First-principles data

Formula; Case; Method; Bader charge of the reacting Ni atom at the transition state [e]
OH-terminated α-cristobalite SiO2(101), 4.9 single SiOH/nm²; "reaction O-Ni(C5H5)* + H2 → O-NiH* + CpH (co-reactant's ligand exchange; following O-H* + NiCp2 → O-Ni(C5H5)* + CpH; the grafted Ni is bonded to one O of the surface), 1.63 nm² cell"; r2SCAN+rVV10; 0.75